A neutral Zr monovacancy (V(Zr)) (site 4 of 4) in trigonal Zr₄HfSe₇Te₃ [P3m1, #156] (45 atoms per supercell) was studied in HSE03, where its density of electronic states g(E) within roughly 0.4 eV on either side of the Fermi level equals 0.283 states/eV per atom.
Fe incorporated on the Nb sublattice (Fe(Nb)) in hexagonal Nb₃S₄ [P6₃/m, #176] (16.7% Fe doping) was studied in BEEF-vdW, where its density of electronic states g(E) within roughly 0.4 eV on either side of the Fermi level equals 0.425 states/eV per atom, its spin polarization near the Fermi level equals -4.05 %, its cell spin magnetic moment equals 2.47 μB and its maximum local spin moment equals 2.716 μB.
Within r²SCAN, the (100) surface of EuCrO4 [I41/amd] (3.6 Å film) is found to have a maximum local spin moment of 6.572 μB.
Within optB86b-vdW, the (100) surface of LaNiSiN [P4/nmm] (5.7 Å film) is found to have a density of electronic states g(E) within roughly 0.2 eV on either side of the Fermi level of 0.483 states/eV per atom.